ZnInGaO4 [R3m], Au on In's site, ordered model, charge +2, no free-carrier scattering, 1e20 defects/cm³ by HSE06 (partly with r²SCAN force constants) + T-matrix and Boltzmann transport (remark: the same calculation in r2SCAN missed its lab check on dopants that give free carriers; the change in the bonds probably reaches beyond the atoms calculated; the real, disordered material conducts heat much less well) -> average defect scattering rate of 0.5 THz phonons from mass contrast alone 0.0076 ns⁻¹, average defect scattering rate of 1 THz phonons from mass contrast alone 0.13 ns⁻¹, average defect scattering rate of 1.5 THz phonons from mass contrast alone 0.96 ns⁻¹, average defect scattering rate of 2 THz phonons from mass contrast alone 8.5 ns⁻¹, average defect scattering rate of 3 THz phonons from mass contrast alone 18 ns⁻¹, average defect scattering rate of 4 THz phonons from mass contrast alone 33 ns⁻¹
bond scission of adsorbed CCCHCHCHCC that gives CCCHCCHCC* and H* on ruthenium (10-15) by rev-vdW-DF2 -> C–H distance in the transition state, breaking bond 1.51 Å, transition-state imaginary-mode wavenumber with immobile slab atoms, sign dropped 840 1/cm, net Bader charge of the adsorbate at the transition state -1.62 e, change in forward activation energy on including zero-point energy -0.22 eV
reaction Zn(iPr-amd)* → Zn* + iPr-amd* on Cu(111), iPr-amd: N,N'-diisopropylacetamidinate by harmonic transition-state theory on r²SCAN+rVV10//rev-vdW-DF2 (remark: the same calculation in rev-vdW-DF2 missed its lab check on barriers; the saddle has no imaginary mode on a rigid slab) -> lg(k_fwd/s⁻¹) at 200 °C 5.4, lg(k_fwd/s⁻¹) at 300 °C 6.3, lg(k_fwd/s⁻¹) at 400 °C 7.0, log10 of the reverse rate constant in s⁻¹ at 300 °C, per site at unit coverages 11.2
otherwise clean Si(001)-2×1, with its top two layers of Ge, reaction Cl* + H* → HCl(g) (recombinative desorption) at the two atoms of one dimer (Ge-Cl and Ge-H), in-plane supercell area 2.36 nm² by HSE06-D3(BJ)//r²SCAN+rVV10 (remark: not checked against measurements) -> energy of reaction to the separated products 1.87 eV, reaction energy ΔE before by-product desorption, products adsorbed 1.53 eV, E_des of the gaseous product 0.34 eV
amorphous oxide with a metal composition of In:Ga:Zn = 3:2:1, metal with a share of the trapped electrons at an O vacancy (charge 0) by r²SCAN ΔSCF (remark: not checked against measurements; a learned potential made the glass; some sites may ionize in a larger cell; some sites aren't minima in HSE06) -> avg. ΔBE(In 3d) (9 In sites, vs. mean In BE of the defect-free film) -0.44 eV, lowest In 3d chemical shift from the mean indium binding energy in the defect-free film (9 sites where the atom is indium) -1.03 eV, XPS binding-energy shift of In 3d from the indium average in the defect-free film (highest value among 9 sites where the probed atom is In) 0.22 eV, intersite spread in the chemical shift of the In 3d photoelectron binding energy (1σ, restricted to the 9 sites where that atom is In) 0.35 eV
a-SiO2 with 4.1 F/nm², reaction F* + HfCp(NMe2)3 → NMe2* + Hf(C5H5)F(NMe2)2 (HfCp(NMe2)3 = (cyclopentadienyl)tris(dimethylamido)hafnium), 1.45 nm² surface unit cell, gas-phase pressure of 10 Pa by transition-state theory on ωB97M-V//r²SCAN+rVV10 (remark: r2SCAN+rVV10 missed its lab check on sticking probabilities; a higher saddle may lie on the way; a lower path may exist; one patch of a glass that a learned potential made; the slab has a lower form) -> decadic logarithm of the reverse reaction rate constant, k in s⁻¹, at 250 °C 7.1, log10 of the reaction probability at 250 °C -0.2
the reaction CH2CO* → CH2* + CO* on Ir(211) by optB88-vdW//rev-vdW-DF2 (remark: not checked against measurements) -> reaction energy at infinite separation of the adsorbed species -1.28 eV
orthorhombic HfO2 (space group Pbca, antipolar), on a (011) polar-phase template at -3% epitaxial strain, each phase in its own minimum-energy orientation by r²SCAN+rVV10 (remark: not checked against measurements) -> energy relative to the polar orthorhombic Pca2_1 film -24.4 meV per formula unit
H-terminated Si(100)-(2×1) (one H per dimer atom), C atom (in C5H6F3O2; bonded to 2 C and O) of reacted trifluoroacetylacetone (enol) (turned into C5H6F3O2 (with H from the slab, on Si)), surface concentration Γ = 0.85 nm⁻² by r²SCAN+rVV10 (remark: other products may be lower) -> C-C bond length (min) 1.34 Å, d_max(C–C) 1.49 Å, d_C-O 1.35 Å, height h above the top non-H atom of the adsorbate-free slab 4.0 Å
bare W(110) slab, H2O adsorbed on a full inhibitor layer of chlorotrimethylsilane (bound by SiMe3Cl → SiC3H9* + Cl*; 2.0 per nm²), 1.48 nm² surface unit cell, gas-phase pressure of 10 Pa by transition-state theory on r²SCAN+rVV10 (remark: this method missed its lab check on layers' densities and losses; includes a rearrangement of the surface) -> log10 of the equilibrium fractional coverage by the intact molecule at 250 °C, ignoring reactions -6.3
amorphous oxide with a metal composition of In:Ga:Zn = 2:3:1, O atom (neighbours Zn at 1.97 Å (which has 4 O), Zn at 2.05 Å (6 O), In at 2.08 Å (6 O), In at 2.09 Å (5 O)), defect-free, melt-quenched sample 1 by DFT (r2SCAN) (remark: not checked against measurements; a learned potential made the glass) -> O 1s binding energy shift without final-state effects, relative to the O average in the defect-free film -0.49 eV
gas-phase dissociative electron attachment e⁻ + Ru(OMe)3 → Ru(OMe)2⁻ + OCH3 by r²SCAN-D4//ωB97X-D3(BJ) (remark: not checked against measurements) -> 0 K thermochemical threshold energy 1.54 eV
hcp cobalt metal, Si at a substitutional site neighboring a monovacancy, ground-state configuration along the migration path by RPBE (remark: a rival form or path lies close; this method missed its lab check) -> lowest eigenvalue of the elastic dipole tensor (positive for lattice expansion) -4.6 eV, second-largest principal component of the elastic dipole tensor (positive if the defect expands the lattice) -4.5 eV, highest principal component of the elastic dipole tensor, P_max (positive for expansion of the host) -3.0 eV
gaseous PtF6⁺, quartet, cation of: platinum hexafluoride by ωB97M-V//ωB97X-D3(BJ) (remark: the doublet is spin-contaminated, so the true gap may differ much) -> electronic energy of the S = 1/2 state relative to the S = 3/2 state 0.36 eV
formation of Rh(SiH2Cl)Cl2(PF3) from RhCl(PF3) and SiH2Cl2 by gas-phase oxidative addition by ωB97X-D3(BJ) -> product Si-Cl distance for the bond that was broken 3.31 Å, Mayer bond order of the broken Si-Cl bond in the product 0.00, interatomic distance R(Rh-Si) of the newly created bond in the product 2.25 Å, Mayer bond order (MBO) of the newly formed Rh–Si bond in the product 1.01, interatomic distance R(Rh-Cl) of the newly created bond in the product 2.28 Å, Mayer bond order (MBO) of the newly formed Rh–Cl bond in the product 0.96
gas-phase reaction Ga(CH2Ph)Cl2 → GaCl2 + CH2Ph by CCSD(T)//PBE0-D3(BJ) (remark: not checked against measurements) -> bond strength as the dissociation enthalpy at T = 298 K 267.1 kJ mol⁻¹